Computed values

Within r2SCAN shifted to the HSE06 gap, monoclinic K3AmO4 in P2/c is found to have a refractive index at long wavelengths of 1.99, an electronic permittivity of 3.94, a refractive index at 589 nm of 2.32, a birefringence at long wavelengths of 0.317, a birefringence at 589 nm of 0.861 and an onset of direct absorption at 1 per μm of 2.29 eV.
Within r2SCAN+rVV10, triclinic NaHgBr3 in P-1 is found to have an electrons per atom (filled shells, Hg 5d) of 10, a band centre from the valence band top (filled shells, Hg 5d) of -5.48 eV, an electrons per atom (filled shells, Br 4p) of 5.6 and a band centre from the valence band top (filled shells, Br 4p) of -1.32 eV.
Within r2SCAN shifted to the HSE06 gap, K4Zn3PdF12 in Im-3m is found to have an onset of direct absorption at 10 per μm of 4.14 eV, a direct absorption at 589 nm of 0.00 per μm and an efficiency of an ideal solar cell 0.5 μm thick by direct absorption of 0.0 %.
Mg2GaAl2 in Cmmm was studied in DFT-r2SCAN, where its nearest neighbours (Al–Al) equals 2.66 Å, its nearest neighbours (Ga–Al) equals 2.75 Å and its nearest neighbours (Mg–Al) equals 2.96 Å.
orthorhombic YZrAg6 in Pmm2 was studied in DFT-r2SCAN, where its colour CIELAB (L*) equals 77, its colour CIELAB (a*) equals 3, its colour CIELAB (b*) equals 6 and its colour CIELAB (C*) equals 7.
Within DFT-r2SCAN, hexagonal Ca2NiCuAs2 in P-6m2 is found to have a states at the Fermi level of 0.38 per eV per atom.
cubic Cu3Fe4CmO12 in Im-3 was studied in r2SCAN+U, where its electrons per atom (filled shells, Cm 5f) equals 7.1, its band centre from the valence band top (filled shells, Cm 5f) equals -1.12 eV, its electrons per atom (filled shells, O 2p) equals 5.0 and its band centre from the valence band top (filled shells, O 2p) equals -3.05 eV.
rhombohedral BaAu6Al in R-3m was studied in DFT-r2SCAN, where its mean Bader charge (Ba) equals 1.45 e, its mean Bader charge (Au) equals -0.59 e and its mean Bader charge (Al) equals 2.06 e.
YCu3Ni4O12 in Im-3 was studied in r2SCAN+U, where its volume equals 9 Å³/atom.
monoclinic Li3Er2BiS6 in C2/m was studied in DFT-r2SCAN, where its formation energy equals -1.7 eV/atom.
tetragonal Ni6SnTeSe in I4mm was studied in DFT-r2SCAN, where its volume equals 14 Å³/atom.
Within DFT-r2SCAN, orthorhombic CuAuSe3 in Pnma is found to have a plasma frequency of 1.13 eV, a rms Fermi velocity of 1.82 ×10⁵ m/s, a resistivity times mean free path of 79.2 ×10⁻¹⁶ Ω m², a lowest plasma frequency of 0.60 eV, a highest plasma frequency of 1.37 eV and a resistivity times mean free path along best axis of 54.7 ×10⁻¹⁶ Ω m².